AgPO3 in C2/m by r2SCAN -> E_f -1.46 eV/atom
Rb2NbSeBr4Cl in I4mm by PET-MAD-S 1.6 (machine-learned potential) -> E_f -1.61 eV/atom
wurtzite GaP by rSCAN -> E_f -0.51 eV/atom; vs experiment: GaP (zincblende, F-43m): formation enthalpy = -102.5 kJ/mol (300 K)
CsLiS in R-3m by SCAN (remark: doubtful: it includes the strain energy of another functional's geometry) -> E_f -1.20 eV/atom
K3H2F in Immm by SevenNet-l3i5 (machine-learned potential) -> E_f -1.06 eV/atom
Sc2Ir3Zn in P-3m1 by r2SCAN+SOC -> E_f -0.82 eV/atom
PdInSb in Fmmm by vdW-DF-C09 -> E_f -0.28 eV/atom
V6WGe in Pm-3 by WC -> E_f -0.19 eV/atom
Rh3Sn in Pm-3m by LDA -> E_f -0.18 eV/atom
Pb3Zn2SeSTe3 in Cm by WC (remark: doubtful: it includes the strain energy of another functional's geometry) -> E_f -0.33 eV/atom
Mg2NiPd3Al2 in I4mm by r2SCAN -> E_f -0.72 eV/atom
KIrSe2 in R3m by PET-OMat-S (machine-learned potential) -> E_f -0.62 eV/atom
Ag2CdZrTe4 in I-42m by PBEsol -> E_f -0.29 eV/atom
BeCdZn2Te4 in P-4m2 by HSE06 (remark: doubtful: it includes the strain energy of another functional's geometry) -> E_f -0.54 eV/atom
KNaZnO2 in C2/c by PBEsol+D3(BJ) -> E_f -1.52 eV/atom
Hf2ZrN2 in R-3m by PBEsol -> E_f -1.59 eV/atom